| crystal | system | theory | remark | result |
|---|---|---|---|---|
| the reaction SiClOCH3* → CH3O* + SiCl* on Si-terminated TaSi2(10-12) | - | RPBE//rev-vdW-DF2 | not checked against measurements | energy of reaction with all species adsorbed separately -0.52 eV |
| a-SiO2 with a surface OH coverage of 4.1 per nm² | reaction Ru(cymene)(chd) → Ru(cymene)* + chd (with further changes of bonds; Ru(cymene)(chd) = (1,3-cyclohexadiene)(p-cymene)ruthenium), lateral cell area: 1.45 nm² | optB88-vdW//r²SCAN+rVV10 | not checked against measurements; one patch of a glass that a learned potential made; other bonds change too; the slab has a lower form | E(separated products) − E(separated reactants) 0.61 eV |
| a-Al2O3 with a surface OH coverage of 7.2 per nm² | reaction O-H* + WF6 → O-WF5* + HF at a full inhibitor layer of bis(dimethylamino)dimethylsilane (bound by SiMe2(NMe2)2 + H* → SiC4H12N* + C2H7N; 1.8 per nm²), lateral cell area: 1.11 nm² | rev-vdW-DF2//r²SCAN+rVV10 | not checked against measurements; one patch of a glass that a learned potential made; the slab has a lower form | ΔE, separated reactants → adsorbed products -0.37 eV; E(separated products) − E(separated reactants) -0.83 eV |
| the reaction CH2NH2* → CH2* + NH2* on Al/Co-terminated CoAl(110) | - | rev-vdW-DF2 | not checked against measurements | energy of reaction with all species adsorbed separately -0.30 eV |
| MoBr4* + H* → MoBr3* + HBr* on Si-terminated tetragonal MoSi2(112) | - | optB88-vdW//rev-vdW-DF2 | this method puts whole depositions too far uphill | energy of reaction with all species adsorbed separately -0.08 eV |
| amorphous WO3 with an OH density of 4.1 nm⁻², as a model of native W oxide | reaction O-[C5H13O2Si]* + Hf(NMe2)4 → O-Hf(NMe2)3* + [C5H13O2Si]NMe2 (Hf(NMe2)4 = tetrakis(dimethylamido)hafnium) at a full inhibitor layer of trimethoxy(propyl)silane (bound by Si(nPr)(OMe)3 + H* → SiC5H13O2* + CH4O; 2.0 per nm²), lateral cell area: 1.46 nm² | HSE06-D3(BJ)//r²SCAN+rVV10 | not checked against measurements; its electronic state is in doubt; one patch of a glass that a learned potential made | E(separated products) − E(separated reactants) -0.30 eV |
| reaction MoH2Cp2* + O* → MoH2(cyclo[CCHCHCHCH])(Cp)* + OH* on Mo(111) | - | rev-vdW-DF2 | this method puts whole depositions too far uphill | energy of reaction with all species adsorbed separately -1.22 eV |
| the reaction N2H4* → NH2NH* + H* on Ru(0001) precovered with 1.3 (Cp) per nm² | 1.59 nm² cell | RPBE//rev-vdW-DF2 | not checked against measurements | energy of reaction with all species adsorbed separately -0.60 eV |
| reaction Ni(tmeda)Cl2* → NiCl2* + tmeda* on Si-terminated NiSi2(111) | tmeda: tetramethylethylenediamine | r²SCAN+rVV10//rev-vdW-DF2 | this method puts whole depositions too far uphill; may be bound too weakly, as this method favours another spin | energy of reaction with all species adsorbed separately -0.65 eV |
| the reaction SiClF* → SiCl* + F* on Si-terminated MnP-type RhSi(011) (axes b < a < c) | - | r²SCAN+rVV10//rev-vdW-DF2 | not checked against measurements | energy of reaction with all species adsorbed separately 0.08 eV |
| Si(110) surface with all other surface sites capped by H | reaction SbCl3(g) → SbCl2* + Cl* (dissociative adsorption) at two bonded surface atoms (bare Si and bare Si), 1.25 nm² slab cell | HSE06-D3(BJ)//r²SCAN+rVV10 | not checked against measurements | energy change on going from the separated reactants to the product -3.17 eV |
| phosphosilicate glass (P/Si molar ratio 0.125, simulated as Si32P4O74) | reaction P-O + H2 → P-H + H-O of one molecule with one P-O bond, attack on P with 4 O ligands, at one bond of length 1.55 Å selected for a low TS, leaving O attached to 1 P and 1 Si at 147° relative to the bond | PBE0-D3(BJ) on r²SCAN+rVV10 geometries | the same calculation in r2SCAN+rVV10 missed its lab check on reaction energies; the glass is a bond-switching model | E(product) − E(empty glass) − E(free molecule) 0.60 eV |
| reaction AlH2(EtCp)* → AlH(EtCp)* + H* on Al-terminated RuAl(100) | - | rev-vdW-DF2 | this method puts whole depositions too far uphill | energy of reaction with all species adsorbed separately 0.77 eV |
| the reaction Si3H8* → SiH3SiH2* + SiH3* on Si-terminated C49-TiSi2(021) (axes a < c < b) | - | rev-vdW-DF2 | not checked against measurements; an adsorbate has partly split | energy of reaction with all species adsorbed separately -1.17 eV |
| clean TiN (100) facet | reaction Mo(MeCp)(CO)2(NO) → Mo(MeCp)(CO)(NO)* + CO* (Mo(MeCp)(CO)2(NO) = dicarbonyl(methylcyclopentadienyl)(nitrosyl)molybdenum), lateral cell area: 1.16 nm² | rev-vdW-DF2//r²SCAN+rVV10 | not checked against measurements | ΔE, separated reactants → adsorbed products -1.59 eV |
| the reaction AlCl4* → AlCl3* + Cl* on Al-terminated Al3Ti(110) | - | RPBE//rev-vdW-DF2 | this method puts whole depositions too far uphill | energy of reaction with all species adsorbed separately -0.49 eV |
| bond-breaking step that turns adsorbed CH3CH(CH3)NC(CH3)NC(CH2)CH3 into adsorbed CH3CH(CH3)NC(CH3)NC(CH)CH3 plus hydrogen adatom on Co/Si-terminated CoSi(100) | - | optB88-vdW//rev-vdW-DF2 | not checked against measurements | energy of reaction with all species adsorbed separately 1.15 eV |
| Si(110) surface with all other surface sites capped by H | reaction Br* + H* → HBr(g) (recombinative desorption) at two bonded surface atoms (Si-Br and Ge-H), 1.25 nm² slab cell | r²SCAN+rVV10 | not checked against measurements | overall reaction energy, products separated 2.74 eV; reaction energy, final state = products on the surface before desorption 2.39 eV; desorption energy of the volatile product 0.35 eV |
| CoO–acac bond cleavage in CoO(acac)*, leaving CoO* and acac*, on Co(0001) | acac: acetylacetonate | RPBE//rev-vdW-DF2 | this method puts whole depositions too far uphill | energy of reaction with all species adsorbed separately 1.30 eV |
| CH2CH* + O* → C2H2* + OH* step on the (110) surface of W | - | optB88-vdW//rev-vdW-DF2 | not checked against measurements | energy of reaction with all species adsorbed separately 0.01 eV |
| bare copper(111) | reaction RuO4 → RuO3* + O* at a full inhibitor layer of 1,2,4-triazole (bound by triazole → C2H2N3* + ½ H2; 5.4 per nm²), lateral cell area: 1.48 nm² | rev-vdW-DF2//r²SCAN+rVV10 | not checked against measurements; the inhibitors move aside, over an unknown barrier | ΔE, separated reactants → adsorbed products -0.61 eV |
| bond-breaking step that turns adsorbed AlH(CH3)Cl into adsorbed Al(CH3)Cl plus hydrogen adatom on Al/Rh-terminated RhAl(110) | - | RPBE//rev-vdW-DF2 | this method puts whole depositions too far uphill | energy of reaction with all species adsorbed separately 0.03 eV |
| the reaction Ta(NH)F4* → TaNF4* + H* on N-terminated ε-TaN(10-11) | - | rev-vdW-DF2 | this method puts whole depositions too far uphill | energy of reaction with all species adsorbed separately -0.90 eV |
| amorphous HfO2 with 6.7 OH per nm² | reaction MoO2Cl2 → MoO2Cl* + Cl* at a full inhibitor layer of trimethoxy(propyl)silane (bound by Si(nPr)(OMe)3 + H* → SiC5H13O2* + CH4O; 2.5 per nm²), less one molecule per cell,, 1.19 nm² cell | HSE06-D3(BJ)//r²SCAN+rVV10 | not checked against measurements; one patch of a glass that a learned potential made | ΔE, separated reactants → adsorbed products -1.64 eV |
| the reaction CH2OH* → CHOH* + H* on Rh(111) | - | RPBE//rev-vdW-DF2 | not checked against measurements | energy of reaction with all species adsorbed separately -0.21 eV |
| otherwise clean Si(001)-2×1 with one C atom in the nearest like top site not bonded to the site | reaction SiH2* → SiH* + H* (decomposition of an adsorbed fragment; the group's H moves to a surface Si atom that is bonded to its site) bridging neighbouring atoms of two dimers in one row (Si and Si), 2.36 nm² slab cell | rev-vdW-DF2//r²SCAN+rVV10 | not checked against measurements | reaction energy to the product, at the best site found -0.65 eV |
| a-Si3N4 surface at coverages of 4.3 nm⁻² for NH2 and 4.3 nm⁻² for NH | etch step (*N)3SiF + H2O(g) → (*N)2SiF(OH) + *NH (H2O breaking the Si-N back bond), Si site with initial bond lengths Si-F 1.61 Å and Si-N 1.74, 1.74, 1.75 Å, breaking the 1.74 Å bond, 1.16 nm² cell | r²SCAN+rVV10 | not checked against measurements; its edge-sharing tetrahedra may be unusually reactive; one patch of a glass that a learned potential made; one site of one small amorphous model; the surface is metastable, as it has a lower form | E_rxn (product minus isolated reactants) -0.78 eV |
| *CH3CH2CH2 → *CH3CHCH2 + *H on Mo3Si(110) (Si-terminated) | - | rev-vdW-DF2 | not checked against measurements | energy of reaction with all species adsorbed separately 0.72 eV |
| reaction Ru(chd)(CO)2* → Ru(chd)(CO)* + CO* on Ru/Si-terminated CsCl-type RuSi(110) | chd: 1,3-cyclohexadiene | RPBE//rev-vdW-DF2 | this method puts whole depositions too far uphill | energy of reaction with all species adsorbed separately -0.69 eV |
| CCHCHCHC* → CCHCCHC* + H* on Ni(111) | - | RPBE//rev-vdW-DF2 | not checked against measurements | energy of reaction with all species adsorbed separately 1.11 eV |
| CH2CH(CH2)O* + O* → CH2CH(CH)O* + OH* step on the (211) surface of Ir | - | optB88-vdW//rev-vdW-DF2 | not checked against measurements | energy of reaction with all species adsorbed separately 0.01 eV |
| the reaction CH3I* → CH3* + I* on Mo/N-terminated β-Mo2N(001) | - | rev-vdW-DF2 | not checked against measurements | energy of reaction with all species adsorbed separately -2.02 eV |